Task: estimate the DFT-r2SCAN result for K2RbYI6 (R3) (remark: without LO-TO splitting).
Answer: ω_max(Γ) 156 cm-1

Task: estimate the DFT-PBEsol result for BaPtSi3 (I4mm) (remark: without LO-TO splitting).
Answer: ω_max(Γ) 342 cm-1

Q: What does DFT-r2SCAN give for L12 Rh3V (ε_[111] = -0.75%, uniaxial) (remark: without LO-TO splitting)?
A: The ω_max(Γ) is 238 cm-1.

Q: What does DFT-r2SCAN give for Cd3Cl2Te2 (I213) (constrained to the Hg3Te2Cl2 lattice) (remark: without LO-TO splitting)?
A: The ω_max(Γ) is 192 cm-1.

Task: estimate the PET-MAD-S 1.6 (machine-learned potential) result for Hg3S4Se2Zn3 (P3m1) (remark: without LO-TO splitting).
Answer: ω_max(Γ) 319 cm-1

Q: What does MACE-MPA-0 (machine-learned potential) give for Ta4CuGa (I422) (remark: without LO-TO splitting)?
A: The ω_max(Γ) is 221 cm-1.

Task: estimate the PET-OMAD-S (machine-learned potential) result for C6NbTa4V (P-3m1) (remark: without LO-TO splitting).
Answer: ω_max(Γ) 692 cm-1

Task: estimate the DFT-PBEsol result for SiTiW (P4/nmm) (constrained to the TiVSi lattice) (remark: without LO-TO splitting).
Answer: ω_max(Γ) 432 cm-1

Q: What does PET-OMat-S (machine-learned potential) give for CuGa3As2Se2 (P-4m2) (remark: without LO-TO splitting)?
A: The ω_max(Γ) is 260 cm-1.

Q: What does DFT-PBEsol give for Sn2Ge3C (P3m1) (remark: without LO-TO splitting)?
A: The ω_max(Γ) is 584 cm-1.

Q: What does BEEF-vdW give for AuRbS2 (P4/mbm) (remark: without LO-TO splitting)?
A: The ω_max(Γ) is 306 cm-1.

Task: estimate the DFT-PBEsol result for GeMg2P4Si (I-4) (constrained to the Mg2SnSiP4 lattice) (remark: without LO-TO splitting).
Answer: ω_max(Γ) 428 cm-1

Q: What does PET-OMAD-S (machine-learned potential) give for BeS4TeZn4 (R3m) (remark: without LO-TO splitting)?
A: The ω_max(Γ) is 578 cm-1.

Task: estimate the PET-OMat-S (machine-learned potential) result for As5GaSc4 (Imm2) (remark: without LO-TO splitting).
Answer: ω_max(Γ) 273 cm-1

Task: estimate the HISS result for F6MoV (R-3) (+2.25% uniaxial deformation along [11-20], cell otherwise fixed) (remark: without LO-TO splitting).
Answer: ω_max(Γ) 660 cm-1

Q: What does DFT-HSE06 give for Zr2Ge (I4/mcm) (remark: without LO-TO splitting)?
A: The ω_max(Γ) is 261 cm-1.

Task: estimate the DFT-PBEsol result for BaMnO6W (P312) (ε_[11-20] = +1%, uniaxial) (remark: without LO-TO splitting).
Answer: ω_max(Γ) 780 cm-1

Q: What does DFT-PBEsol give for Ag2Te2Se (C2/m) (remark: without LO-TO splitting)?
A: The ω_max(Γ) is 169 cm-1.

Task: estimate the DFT-HSE06 result for AuLaPdZn (R3m) (constrained to the LaPdCuZn lattice) (remark: without LO-TO splitting).
Answer: ω_max(Γ) 194 cm-1

Task: estimate the PET-OMAD-S (machine-learned potential) result for CuPSe (Pnma) (remark: without LO-TO splitting).
Answer: ω_max(Γ) 420 cm-1

Q: What does PET-MAD-S 1.6 (machine-learned potential) give for AuCu2Al (Pmmm) (remark: without LO-TO splitting)?
A: The ω_max(Γ) is 285 cm-1.

Q: What does DFT-r2SCAN give for AsCdGeP (I212121) (remark: without LO-TO splitting)?
A: The ω_max(Γ) is 355 cm-1.

Task: estimate the GFN1-xTB (tight binding) result for ordered Sn0.125Ge0.75Si0.125 (I-4) (remark: without LO-TO splitting).
Answer: ω_max(Γ) 307 cm-1

Task: estimate the rVV10 result for Pd3TeSe5 (R3) (remark: without LO-TO splitting).
Answer: ω_max(Γ) 200 cm-1